At the PBEsol level, rhombohedral Y2ScGaN4 in R3m shows a bulk modulus of 186 GPa.